1. As1 In2 Pd8 (P4/mmm): DFT (r2SCAN) small-sphere absorption in water over the 400–700 nm range 17 μm²/μm³, small-sphere absorption in water over the 700–1350 nm range 3.3 μm²/μm³